We ran DFT-r2SCAN on Ti$_{3}$Ir$_{4}$Al (Pmma) and found that its closest Ti–Ir contact distance is 2.63 Å and its closest Ir–Al contact distance is 2.67 Å. When ScHfRhIr (F-43m) is calculated with DFT-r2SCAN, the σ$_{abs}$/V for a small spherical nanoparticle in water at λ = 400–700 nm is 19 μm²/μm³ and the σ$_{abs}$/V for a small spherical nanoparticle in water at λ = 700–1350 nm is 7.0 μm²/μm³. We ran r2SCAN+U on BiNiO$_{3}$ (R$\bar{3}$) and found that its O 2p orbital occupancy per atom is 5.0 and its oxygen 2p band centre (filled states only, Fermi level at zero) is -3.56 eV. We ran DFT-r2SCAN on Mg$_{2}$Rh$_{2}$Ge (P4/mbm) and found that its interband imaginary permittivity ε″ at 3 eV is 14 and its interband imaginary permittivity ε″ at 5 eV is 8.3. We ran DFT-r2SCAN on Ta$_{4}$NbMo (C2/m) and found that its average Bader charge of Ta is 0.13 e, its average Bader charge of Nb is 0.12 e and its average Bader charge of Mo is -0.65 e. We ran r2SCAN+rVV10 on C14H17ClO3S (P21) and found that its closest H–O contact distance is 0.98 Å, its closest C–H contact distance is 1.08 Å, its closest C–O contact distance is 1.21 Å, its C–C nearest-neighbor distance is 1.39 Å, its closest C–S contact distance is 1.78 Å and its closest C–Cl contact distance is 1.80 Å. When Ti$_{3}$TaNi$_{12}$ (P4/mmm) is calculated with DFT-r2SCAN, the interband imaginary permittivity ε″ at 0.5 eV is 3.0, the interband imaginary permittivity ε″ at 0.75 eV is 8.4, the interband imaginary permittivity ε″ at 1 eV is 15, the interband imaginary permittivity ε″ at 1.25 eV is 37, the interband imaginary permittivity ε″ at 1.5 eV is 44 and the interband imaginary permittivity ε″ at 2 eV is 54. When HfTi$_{5}$C$_{6}$ (C2/m) is calculated with DFT-r2SCAN, the Re(ε) at 633 nm is 6.1 and the imaginary part of the dielectric function at 633 nm is 17.